First-principles data

At the rev-vdW-DF2 level, NH₂NH adsorbed on CO-precovered Rh(111) with 9.9 CO per nm² (1.01 nm² cell) shows a net Bader charge on the adsorbate of 0.02 e, a work function change on adsorption of -0.70 eV and a highest harmonic wavenumber of the adsorbate of 3308 cm-1.

According to rev-vdW-DF2, CH3C(CH2)C(CH3)CH3 adsorbed on Al/Ru-terminated RuAl(110) has a net Bader charge on the adsorbate of -0.44 e, a work function change on adsorption (one adsorbate per 1.01 nm²) of -0.84 eV and a highest harmonic wavenumber of the adsorbate of 3023 cm-1.

At the rev-vdW-DF2 level, RhF3 adsorbed on Al/Rh-terminated RhAl(110) precovered with 7.9 C per nm² (1.01 nm² cell) (remark: the surface itself rearranges; a bond is so stretched that an adsorbate may be little more than its pieces; the layer rearranges into a lower form than its reference; an adsorbed state may be short-lived; may include a further rebuilding of the surface; the layer is metastable) shows a net Bader charge on the adsorbate of -2.18 e, a work function change on adsorption of 0.59 eV and a highest harmonic wavenumber of the adsorbate of 541 cm-1.

According to r2SCAN+rVV10, adsorbed PH₃ on a bare α-Al₂O₃ (11̄02) surface (coverage 0.82 per nm², intact) has a net Bader charge on the adsorbate of 0.02 e and a vacuum level shift on adsorption of -0.56 eV.

According to rev-vdW-DF2, cyclo[C(CC)CHCHCHCH] adsorbed on Mo(110) precovered with 10.7 O per nm² (1.12 nm² cell) (remark: the layer rearranges into a higher form than its reference, and a lower one may exist; the layer has a lower arrangement that the search missed) has a net Bader charge on the adsorbate of -1.36 e, a work function change on adsorption of -0.54 eV and a highest harmonic wavenumber of the adsorbate of 3153 cm-1.

According to rev-vdW-DF2, CH₂C on the Al-terminated (100) surface of NiAl has a net Bader charge on the adsorbate of -2.45 e, a work function change on adsorption (one adsorbate per 1.0 nm²) of -0.03 eV and a highest harmonic wavenumber of the adsorbate of 2980 cm-1.

According to rev-vdW-DF2, O3 adsorbed on Ir(111) precovered with 7.8 CO per nm² (1.03 nm² cell) (remark: the layer rearranges into a higher form than its reference, and a lower one may exist; an adsorbed state may be short-lived; it may split as it lands) has a net Bader charge on the adsorbate of -0.84 e, a work function change on adsorption of 0.16 eV and a highest harmonic wavenumber of the adsorbate of 771 cm-1.

At the rev-vdW-DF2 level, SiH3CH3 adsorbed on Si-terminated NbSi2(10-12) precovered with 6.5 Br per nm² (1.53 nm² cell) (remark: the surface itself rearranges; an adsorbed state may be short-lived) shows a net Bader charge on the adsorbate of -0.01 e, a work function change on adsorption of 0.01 eV and a highest harmonic wavenumber of the adsorbate of 3024 cm-1.